Computed values

| crystal | theory | remark | result |
|---|---|---|---|
| CsCl-type HgLi | r²SCAN + Boltzmann transport with electron-phonon scattering | this method missed its lab check | ρph(295 K) 10.2 micro-ohm cm; electron mean free path at 295 K, ρλ/ρph 8.93 nm |
| ZrSi2-type Ge2Lu | PBEsol + Boltzmann transport | the same calculation in r2SCAN missed its lab check | phonon-limited electrical resistivity along a at 295 K 19.4 micro-ohm cm; b-axis phonon-limited resistivity at 295 K 28.1 micro-ohm cm; ρph along the c axis at 295 K 13.3 micro-ohm cm; orientationally averaged phonon-limited resistivity at 295 K 18.4 micro-ohm cm |